| crystal | space group | system | functional | remark | result | experiment |
|---|---|---|---|---|---|---|
| La3ScS4 | Cmmm | - | MS-B86bl | - | density of electronic states g(E) within roughly 0.2 eV on either side of the Fermi level 0.523 states/eV per atom | - |
| In2GaN2As | P3m1, no. 156 | +1.5% shear strain between [1-100] and [11-20] | SCAN | - | density of electronic states g(E) within roughly 0.2 eV on either side of the Fermi level 0.081 states/eV per atom | - |
| TiTa4 | R-3m | - | WC | - | density of electronic states g(E) within roughly 0.2 eV on either side of the Fermi level 1.560 states/eV per atom | - |
| Ba2MgInZn2Ga4 | C222 | - | PBEsol+D3(BJ) | doubtful | density of electronic states g(E) within roughly 0.2 eV on either side of the Fermi level 0.422 states/eV per atom | - |
| C40 NbSi2 | P6_422, no. 181 | - | rSCAN | - | density of electronic states g(E) within roughly 0.2 eV on either side of the Fermi level 0.351 states/eV per atom | - |
| MoPd2 | Cmcm | - | WC | - | density of electronic states g(E) within roughly 0.2 eV on either side of the Fermi level 0.567 states/eV per atom | - |
| Cu4ZnAl | C2/m, no. 12 | - | DFT-LDA | - | density of electronic states g(E) within roughly 0.2 eV on either side of the Fermi level 0.269 states/eV per atom | - |
| TaIrNi | Imm2, no. 44 | - | DFT-LDA | - | density of electronic states g(E) within roughly 0.2 eV on either side of the Fermi level 0.576 states/eV per atom; average electron speed at the Fermi level 3.314 10⁵ m/s | - |
| rock-salt TiN | Fm-3m, no. 225 | +1.2% shear strain between [001] and [110] | rSCAN | - | density of electronic states g(E) within roughly 0.2 eV on either side of the Fermi level 0.405 states/eV per atom; average electron speed at the Fermi level 7.303 10⁵ m/s; free-carrier plasma energy averaged over all directions 7.872 eV; direction-averaged resistivity scaling figure of merit (ρ_0λ) 6.003 10⁻¹⁶ Ω m²; energy relative to the unstrained structure 0.748 meV/atom; τ_shear 2.100 GPa | unstrained TiN (Fm-3m): plasma energy 7 eV |
| TaNb4N5 | P-6m2, no. 187 | - | mBEEF | - | density of electronic states g(E) within roughly 0.2 eV on either side of the Fermi level 0.079 states/eV per atom | - |
| LuHBr | R-3m | on the lattice of LuHCl | rVV10 | - | density of electronic states g(E) within roughly 0.2 eV on either side of the Fermi level 0.124 states/eV per atom | - |
| TiWRuAl3 | Amm2 | - | r²SCAN | - | density of electronic states g(E) within roughly 0.2 eV on either side of the Fermi level 0.443 states/eV per atom; free-carrier plasma energy averaged over all directions 2.551 eV; direction-averaged resistivity scaling figure of merit (ρ_0λ) 24.19 10⁻¹⁶ Ω m² | - |
| Au6BSn2 | Fm-3m, no. 225 | - | GGA-PBEsol | - | density of electronic states g(E) within roughly 0.2 eV on either side of the Fermi level 0.316 states/eV per atom | - |
| Ca3Au2 | P-3m1 | - | GGA-PBEsol | - | density of electronic states g(E) within roughly 0.2 eV on either side of the Fermi level 0.759 states/eV per atom; Voigt–Reuss–Hill shear modulus 15.70 GPa; Young's modulus E in the Hill approximation 41.85 GPa; elastic stiffness c11 61.51 GPa; elastic stiffness c12 31.61 GPa; elastic stiffness c13 32.83 GPa | - |
| inverse Heusler Mn2CoSi | F-43m, no. 216 | - | GGA-PBEsol | - | density of electronic states g(E) within roughly 0.2 eV on either side of the Fermi level 0.768 states/eV per atom; average electron speed at the Fermi level 1.391 10⁵ m/s; spin polarization near the Fermi level 97.53 %; maximum local spin moment 2.478 μB | - |
| Ba2LaZrO6 | C2/m, no. 12 | -2.4% uniaxial strain along [010] | r²SCAN | - | density of electronic states g(E) within roughly 0.2 eV on either side of the Fermi level 1.016 states/eV per atom; energy relative to the unstrained structure 3.857 meV/atom; σ (uniaxial, tension positive) -3.166 GPa | - |
| VNbN2 | Pmm2, no. 25 | on the lattice of TaNbN2 | DFT-LDA | - | density of electronic states g(E) within roughly 0.2 eV on either side of the Fermi level 0.158 states/eV per atom; average electron speed at the Fermi level 2.283 10⁵ m/s | - |
| Hf4Ga2CN | P-3m1, no. 164 | on the lattice of Ti4Ga2CN | GGA-PBEsol | - | density of electronic states g(E) within roughly 0.2 eV on either side of the Fermi level 0.313 states/eV per atom | - |
| Ti4CP2N | P-3m1, no. 164 | - | GGA-PBEsol | - | density of electronic states g(E) within roughly 0.2 eV on either side of the Fermi level 0.459 states/eV per atom; Voigt–Reuss–Hill shear modulus 125.4 GPa; Young's modulus E in the Hill approximation 312.7 GPa; elastic stiffness c11 310.2 GPa; elastic stiffness c12 130.2 GPa; elastic stiffness c13 150.0 GPa | - |
| CdZr2N | R-3m, no. 166 | on the lattice of MgZr2N | DFT-LDA | - | density of electronic states g(E) within roughly 0.2 eV on either side of the Fermi level 0.661 states/eV per atom; average electron speed at the Fermi level 3.605 10⁵ m/s | - |
| InGa4As2Sb3 | R3m | +0.75% uniaxial strain along [0001] | MS-PBEl | - | density of electronic states g(E) within roughly 0.2 eV on either side of the Fermi level 0.027 states/eV per atom | - |
| Ga4Se3S2 | C2/m | - | r²SCAN+D3(BJ) | - | density of electronic states g(E) within roughly 0.2 eV on either side of the Fermi level 0.184 states/eV per atom | - |
| YBaCuFeO5 | P4mm, no. 99 | +1% uniaxial strain along [001] | r²SCAN | not the ground state | density of electronic states g(E) within roughly 0.2 eV on either side of the Fermi level 0.109 states/eV per atom; spin polarization near the Fermi level 33.26 %; maximum local spin moment 3.789 μB; energy relative to the unstrained structure 0.326 meV/atom; σ (uniaxial, tension positive) 0.789 GPa | - |
| LaPdSi | P-6m2, no. 187 | -1.2% uniaxial strain along [1-100] | AM05 | - | density of electronic states g(E) within roughly 0.2 eV on either side of the Fermi level 0.781 states/eV per atom; average electron speed at the Fermi level 3.675 10⁵ m/s; energy relative to the unstrained structure 0.761 meV/atom; σ (uniaxial, tension positive) -0.951 GPa | - |